bare monoclinic HfO2(-111), O atom (bonded to C, and to Hf of the surface; O-C 1.29 Å, O-surface Hf 2.13 Å) of intact adsorbed CoCp(CO)2, coverage 0.76 per nm²
functional: r2SCAN+rVV10
perpendicular height above the outermost heavy atom of the adsorbate-free substrate: 1.2 angstrom

fluorinated bixbyite In2O3(111), with 3.4 bridging F per nm², F atom (in F5Mo; bonded to Mo, and to In of the surface; F-Mo 2.08 Å, F-surface In 2.12 Å) of reacted MoF6 (split into F5MoO (with O from the slab, on In) and F (on In)), coverage 0.56 per nm²
functional: r2SCAN+rVV10
remark: other products may be lower
perpendicular height above the outermost heavy atom of the adsorbate-free substrate: 0.9 angstrom

pristine (001) facet of C54-type TiSi2, C atom (bonded to H and 2 C; one of 4 alike) of intact adsorbed RuCp2, coverage 0.64 × 10¹⁴ cm⁻²
functional: r2SCAN+rVV10
remark: the thin slab distorts; the surface is metastable, as it has a lower form; partly dissociated, with a bond stretched by over 18%; a bond of the surface opens
perpendicular height above the outermost heavy atom of the adsorbate-free substrate: 2.5 angstrom